Calculated properties

ordered BaMg0.75Zn0.25 [#123], v_Zn^0, 32-atom supercell, elemental reference states
functional: r2SCAN meta-GGA
defect formation energy: 0.50 eV

TiRuP (titanium ruthenium phosphide) [#157], Te_P (next to 6 Ru and 3 Ti), substituted fraction x = 1/9
functional: DFT-LDA
remark: doubtful: it includes the strain energy of another functional's geometry
ΔE_sub: 3.01 eV

YHfP2 [R-3m], (11-20) surface, 7.6 Å film
functional: WC
remark: doubtful: it includes the strain energy of another functional's geometry
specific surface energy: 1.72 J/m2

La2NiS [Cmcm]
functional: DFT (PBEsol)
remark: without LO-TO splitting
top zone-centre optical mode: 283 cm-1